First-principles data

ωB97X-D3(BJ) predicts that the gas-phase reaction V(N(CH3)2)4 + AlH3 → VH(N(CH3)2)3 + AlH2(N(CH3)2) has a transition-state entropy at 298 K and 1 bar (relative to the separated reactants, doublet path, step 1 of 2) of -133.7 J/(mol K) and a zero-point contribution to the transition-state enthalpy (relative to the separated reactants, doublet path, step 1 of 2) of 7.5 kJ/mol.